First-principles data

When In substituting for Ge in a sheet of GeSe2 (1 in 12) is calculated with PBEsol, the calculated gap between filled and empty levels is 0.000 eV. When a neutral sulfur vacancy (next to 3 Sn) in TiSn3S8 (R-3m) (24-atom cell) is calculated with PBEsol, the calculated gap between filled and empty levels is 0.115 eV. We ran HSE06 on a neutral tungsten vacancy in a sheet of WS2 (36-atom cell) and found that its calculated gap between filled and empty levels is 0.796 eV. We ran LDA on a chlorine atom occupying a tellurium lattice site in PbCdSeTe (R3m) (14.3% Cl) and found that its calculated gap between filled and empty levels is 0.000 eV. We ran GFN1-xTB (tight binding) on a germanium atom occupying a boron lattice site (site 4 of 4) in B6P5N (Cm) (1 in 24) and found that its calculated gap between filled and empty levels is 0.000 eV. We ran HSE03 on a phosphorus atom occupying a germanium lattice site (next to 4 Si) in ordered Sn0.25Si0.25Ge0.5 (P3m1) (1 in 16) and found that its calculated gap between filled and empty levels is 0.000 eV. We ran PBEsol on a zinc atom occupying a gallium lattice site (site 3 of 4) in ordered In0.2Ga0.8Sb (Cm) (1 in 12) and found that its calculated gap between filled and empty levels is 0.000 eV. We ran LDA on a chlorine atom occupying a tellurium lattice site (site 2 of 5) in ordered Sb2Te2.5Se0.5 (P1) (1 in 20) and found that its calculated gap between filled and empty levels is 0.000 eV. When a silicon atom occupying an aluminum lattice site in NiAlF5 (C2/m) (1 in 4) is calculated with LDA+U, the calculated gap between filled and empty levels is 0.000 eV. We ran PBE+D3(BJ) on ZnSnCTe (I2_12_12_1) (under -1% of biaxial strain in the (001) plane ({001} on the underlying tetragonal axes)) and found that its calculated gap between filled and empty levels is 0.000 eV. When a chlorine atom occupying a selenium lattice site (4-fold site) in K3SbSe4 (R3c) (1 in 16) is calculated with HSE06@PBE, the calculated gap between filled and empty levels is 0.684 eV, the net spin moment of the cell is 0.993 μB and the largest spin moment on one atom is 0.128 μB. We ran PBE on a neutral Sb vacancy (site 3 of 3) in Al3AsSb2 (P-4m2) (24-atom cell) and found that its calculated gap between filled and empty levels is 0.000 eV. When a calcium atom occupying an yttrium lattice site in CsY2CAs (P4mm) (under +1% of biaxial strain in the (001) plane (on the ordered crystal's own axes), 8.33% Ca) is calculated with PBE0, the calculated gap between filled and empty levels is 1.060 eV, the net spin moment of the cell is 1 μB and the largest spin moment on one atom is 0.111 μB. When SnGeSSe (R3m) is calculated with PBEsol (remark: doubtful: it relaxed to a cell whose proportions differ from the given one's by over 8%), the calculated gap between filled and empty levels is 0.170 eV. We ran PBE on an antimony atom occupying a tungsten lattice site in 2H-WSe2 (1 in 8) and found that its calculated gap between filled and empty levels is 0.000 eV. When a neutral oxygen vacancy (4-fold site) in CdSnO3 (R32) (30-atom cell) is calculated with PBE, the calculated gap between filled and empty levels is 0.000 eV. We ran r2SCAN on Ga substituting for Zn in HgZnTe2 (R3m) (1 in 7) and found that its calculated gap between filled and empty levels is 0.000 eV. We ran PBEsol on a titanium atom occupying a bismuth lattice site in GeBiSbSe4 (R3m) (1 in 4) and found that its calculated gap between filled and empty levels is 0.000 eV. We ran LDA on Sb substituting for Si in TiSi2O6 (C222) (25% Sb) and found that its calculated gap between filled and empty levels is 0.000 eV. We ran PBE+D3(BJ) on tsumoite (BiTe) and found that its calculated gap between filled and empty levels is 0.064 eV. We ran LDA on a sulfur atom occupying an arsenic lattice site (site 2 of 5) in In5GaPAs5 (P3m1) (1 in 15) and found that its calculated gap between filled and empty levels is 0.000 eV. We ran LDA on SnPb3Se4 (Pm-3m) and found that its calculated gap between filled and empty levels is 0.000 eV. We ran PBE0 on a tellurium atom occupying an iodine lattice site (11-fold site) in BaI2 (P-62m) (16.7% Te) and found that its calculated gap between filled and empty levels is 1.840 eV, its net spin moment of the cell is 1 μB and its largest spin moment on one atom is 0.450 μB. When SnGeSb2Se2Te3 (Cm) is calculated with SCAN, the calculated gap between filled and empty levels is 0.027 eV.